4H-SiC (P63mc), Al on C's site, in its lowest form at each charge / HSE06 (remark: the same atoms are lower as another defect; the spin is unsure; not checked against measurements) / transition level above valence band (+1/0): 1.44 eV / pressure coefficient of the transition level's height above the valence band (+1/0): 9 meV/GPa / pressure coefficient of the transition level's depth below the conduction band (+1/0): -7 meV/GPa
gaseous Ta(NtBu)(NEtMe)3⁺, doublet, cation of: (tert-butylimido)tris(ethylmethylamido)tantalum (TBTEMT) / ωB97X-D3(BJ) / shortest Ta-N distance (center to ligand): 1.777 Å / longest Ta-N distance (center to ligand): 2.122 Å / smallest N-Ta-N angle: 93 degrees / largest N-Ta-N angle: 117 degrees
gas-phase reaction Ta(NMe2)5 + H2O → Ta(NMe2)4(OH) + HNMe2 / ωB97M(2)//PBE0-D3(BJ) (remark: not checked against measurements; the reactants first form a complex; the barrier from the reactants' complex may be much higher) / activation enthalpy at 298 K (one step, from separated reactants): -15.6 kJ/mol
O3 on clean Cu2O(111), coverage 0.81 per nm², intact / HSE06-D3//r²SCAN+rVV10 (remark: the gap nearly closes, so it's sensitive to the cell and method; distant slab atoms move, so it may depend on the cell's size; the surface is metastable, as it has a lower form) / adsorption energy (negative if bound): -1.27 eV
H atom transfer from adsorbed CH2OH to the Si-terminated TaSi2(10-12) surface, leaving HCHO* / r²SCAN+rVV10//rev-vdW-DF2 (remark: not checked against measurements; the surface itself rearranges) / reaction energy (each species adsorbed separately): -0.65 eV
an isolated pair of neutral Br and Re atoms, lowest electronic state found, relative to the separate atoms / scalar-relativistic r²SCAN (remark: not checked against measurements) / interaction energy (0.8 Å apart): 540.4 eV / interaction energy (0.9 Å apart): 334.0 eV / interaction energy (1 Å apart): 210.5 eV
non-crystalline HfO2 with 6.7 surface OH groups per square nanometer, reaction O-H* + MoO2Cl2 → O-MoO2Cl* + HCl at a full inhibitor layer of acetylacetone (enol) (bound by Hacac + OH* → C5H7O2* + H2O; 3.3 per nm²), 1.19 nm² cell / rev-vdW-DF2//r²SCAN+rVV10 (remark: not checked against measurements; one patch of a glass that a learned potential made) / reaction energy (from the separated reactants to the adsorbed products): -0.03 eV / reaction energy (from the separated reactants to the separated products): 0.32 eV
non-crystalline InGaZnO4 with 6.9 surface OH per nm², reaction O-H* + O-GaMe2* → (O)2GaMe* + CH4 (later ligand exchange; following O-H* + GaMe3 → O-GaMe2* + CH4; the grafted Ga is bonded to two O of the surface), 1.16 nm² cell / RPBE//r²SCAN+rVV10 (remark: r2SCAN+rVV10 missed its lab check on barriers; one patch of a glass that a learned potential made; other bonds change too) / activation barrier: 1.31 eV / reverse barrier (from the adsorbed products): 0.87 eV / overall barrier (largest rise from any state to a later one, desorption included): 1.87 eV
MoC (P-6m2), Ru migration by the vacancy mechanism, on C's site, paired with a vacancy of C / optB86b-vdW on r²SCAN geometries (remark: not checked against measurements; an upper bound; activation energies built on it missed their lab check) / migration barrier (within the (001) plane): 3.01 eV / upper bound on the migration barrier (in all three dimensions): 4.49 eV / top of the highest hop in which the guest moves (above the lowest guest-vacancy pair): 1.10 eV
Ti(CH3C(CH2)CH3)(CH3)Cl2 adsorbed on Al-terminated γ-TiAl(110) / r²SCAN+rVV10//rev-vdW-DF2 (remark: the same calculation in rev-vdW-DF2 missed its lab check; some starts fell apart, so it may be short-lived; the slab's lower magnetic state isn't used) / formation energy (against Ti(s), CH4(g), HCl(g) and H2(g)): -0.62 eV
CHCHCHC* → CHCHC* + CH* on Ru(0001) / r²SCAN+rVV10//rev-vdW-DF2 (remark: the same calculation in rev-vdW-DF2 missed its lab check) / activation barrier from the adsorbed reactant: 0.87 eV
bare TiN(100) slab, tetrakis(dimethylamido)hafnium adsorbed on a full inhibitor layer of acetylacetone (enol) (bound by Hacac → C5H7O2* + ½ H2; 3.4 per nm²), less one molecule per cell,, 1.78 nm² cell / r²SCAN+rVV10 / shortest distance from the molecule's H to the surface's Ti: 2.71 Å / height of the precursor's Hf above the undisturbed layer's top heavy atom: 2.1 Å / net Bader charge of the adsorbed molecule: 0.02 e